Formula, Space group, System, Functional, Remark, Energy of substitution [eV]
MnFe2Pd2Ni7, P-4m2, "Pt at the Pd position (PtPd), 1-in-8 replacement", r2SCAN, -, -0.6
Sc4Pt3Ga, R-3m, "Si at the Ga position (SiGa), 1-in-4 replacement", PBEsol, -, 0.1
PtPd9Bi2, P4/mmm, "Zn at the Pd position (ZnPd) (site 2 of 4), 1-in-18 replacement", PBEsol, -, -0.3
SrTi4O8, R-3m, "Zr at the Ti position (ZrTi) (site 1 of 2), 1-in-8 replacement", PBEsol, -, -0.2
Zn4S3Se, P6_3mc, "Sb at the Se position (SbSe), 1-in-6 replacement", PET-MAD-S 1.6 (machine-learned potential), -, 2.7
MgNiSi, P4/nmm, "Cu at the Ni position (CuNi), 1-in-8 replacement", WC, doubtful: it includes the strain energy of another functional's geometry, 0.8
KYTe2, R-3m, "I at the Te position (ITe), 1-in-14 replacement", r2SCAN, -, 0.6
ZnN2F2, C2/m, "C at the N position (CN), 1-in-14 replacement", rVV10, -, 4.2